Simulation summary

| crystal | system | theory | remark | activation barrier from the adsorbed state [eV] | transition-state energy relative to the separated reactants [eV] |
|---|---|---|---|---|---|
| methylated amorphous SiO2 (a model of SiOCH), with 2.8 Si-CH3 and 1.4 OH per nm², carrying the product of O-H* + CoCp2 → O-Co(C5H5)* + CpH | reaction Co(C5H5)* + H2 → CoH(C5H5)* + H* (with that H on an atom that held the fragment), A = 1.45 nm² per cell | HSE06-D3(BJ)//r2SCAN+rVV10 | not checked against measurements; a spin crossing wasn't calculated; one patch of a glass that a learned potential made; the precursor's own reaction is doubtful; the slab may have a lower form | 0.73 | 0.91 |
| H/4H-SiC(0001) (one H on every first-layer Si) | reaction Si-H* + HfCp(NMe2)3 → Si-Hf(C5H5)(NMe2)2* + HNMe2 (HfCp(NMe2)3 = (cyclopentadienyl)tris(dimethylamido)hafnium), A = 0.98 nm² per cell | optB88-vdW//r2SCAN+rVV10 | r2SCAN+rVV10 missed its lab check on barriers; from a constrained structure, not a true saddle; on the hexagonally stacked one of this polytype's two terraces | 1.75 | 0.92 |
| Si0.5Ge0.5(100)-(2×1), with one H on each dimer atom | reaction Ge-H* + HfCp(NMe2)3 → Ge-Hf(C5H5)(NMe2)2* + HNMe2 (HfCp(NMe2)3 = (cyclopentadienyl)tris(dimethylamido)hafnium), 1.22 nm² cell | optB88-vdW//r2SCAN+rVV10 | r2SCAN+rVV10 missed its lab check on barriers; one random arrangement of the alloy | 0.28 | -0.59 |
| clean RuO<sub>2</sub> (110) facet | reaction Hf(NMe2)4 → C8H23HfN4* + H* (by C-H scission; Hf(NMe2)4 = tetrakis(dimethylamido)hafnium), A = 1.18 nm² per cell | rev-vdW-DF2//r2SCAN+rVV10 | r2SCAN+rVV10 missed its lab check on barriers; its electronic state is in doubt; r2SCAN+rVV10's magnetism here may be an artefact | 0.03 | -4.03 |